| Crystal | System | Method | Remark | ⁶⁷Zn quadrupole coupling C_Q (eQV_zz/h) [MHz] |
|---|---|---|---|---|
| amorphous InGaZnO4 of low density (5.53 g/cm³) | Zn atom (bonded to 4 O at 1.93 to 2.10 Å), defect-free, quenched sample 3 | HSE06 on r²SCAN geometries | such values missed their lab check; a learned potential made the glass | 21.6 |